Computed values

Within PBEsol, Al6P3As2Sb (Pmm2, no. 25) is found to have an electron effective mass of 0.30 m_e.